Simulation summary

r²SCAN+rVV10 predicts that the reaction O-SiMe3* + N2O → O-SiMe2(OMe)* + N2 (oxidant's insertion; following O-H* + SiMe3(NMe2) → O-SiMe3* + HNMe2; the grafted Si is bonded to one O of the surface) on α-cristobalite SiO2(101) with 4.9 single silanols per nm² (1.63 nm² cell) has a R(Si-O) in the transition-state geometry, new bond of 2.01 Å, a R(C-O) in the transition-state geometry, new bond of 2.14 Å, a TS bond length of the Si–C bond that is cleaved of 2.02 Å, a TS bond length of the O–N bond that is cleaved of 1.54 Å and a lower limit of the transition-state imaginary frequency of 812 cm-1. harmonic transition-state theory on r²SCAN+rVV10//rev-vdW-DF2 predicts that the elementary step CO2* → CO* + O* on CO-precovered Mo(110) (10.7 CO/nm²) (simulation cell of 1.12 nm² in the surface plane) (remark: the same calculation in rev-vdW-DF2 missed its lab check on clean surfaces' barriers; the saddle is mainly another motion than the bond's breaking) has a log10 k_f(200 °C) in s⁻¹ of 11.1, a log10 k_f(300 °C) in s⁻¹ of 10.9, a log10 k_f(400 °C) in s⁻¹ of 10.8 and a log10 of the backward rate constant in site⁻¹ s⁻¹ at 300 °C and unit coverages of 1.2. r²SCAN+rVV10 gives AlMe2Cl adsorbed on aminated monoclinic HfO2(001), with 3.8 bridging NH2 and 3.8 bridging OH per nm² (coverage 0.95 per nm², intact) (remark: the surface is metastable, as it has a lower form) a Bader charge on the adsorbate (net, positive for electron loss) of 0.06 e and a vacuum level shift ΔE_vac due to adsorption of 0.72 eV. r²SCAN predicts that a Zn atom (bonded to 4 O at 1.91 to 2.14 Å) in amorphous InGaZnO4 (cooled at 3 K/ps) (defect-free, quenched sample 7) (remark: such values missed their lab check; a learned potential made the glass) has a zinc-67 quadrupolar coupling C_Q of -20.0 MHz and a quadrupolar asymmetry of 0.71. r²SCAN gives the Ga–vacancy pair (Ga_Si–V_Si) in Si (elemental silicon) (μ_tot(q = 0) = 1 μB, μ_tot(q = -1) = 2 μB) (remark: the spin is unsure; the carrier changes its orbital on the way; such barriers missed their lab check, and real ones can be far lower) a classical electron capture barrier at charge 0 from the configuration coordinate diagram of 0.05 eV, a Marcus electron-capture barrier, q = 0 of 0.10 eV and a Marcus-theory energy barrier to hole capture, initial charge -1 of 0.25 eV. a mean-field microkinetic model on rev-vdW-DF2 (worse than guessing on published processes) predicts that thermal ALD of Ru on Ru(10-15) from Ru(EtCp)2, then H2 (doses: 10 Pa for 2 s then 100 Pa for 10 s, with 5 s purges) (remark: this model missed its lab check; every site acts as a step edge in the model; the precursor already loosens a ligand as it lands; the model has no sink for the precursor's carbon, so any that stays limits growth; no growth of Ru; that may be false, as this functional puts deposition too far uphill) has a net growth per cycle (GPC) of Ru at 100 °C of 0.00 atoms/nm². ωB97X-D3(BJ) predicts that gaseous CrO2(NH2)2⁺ (doublet, cation of: diamidodioxochromium) has a q_Hirshfeld(Cr) of 0.83 e, a Hirshfeld charge on each O atom of -0.21 e, a Hirshfeld charge on each NH2 ligand of 0.30 e, a Hirshfeld N_α − N_β for the Cr atom of -0.42, a Hirshfeld spin on each O of 0.04 and a Hirshfeld spin population ρ_s of each NH₂ ligand of 0.67.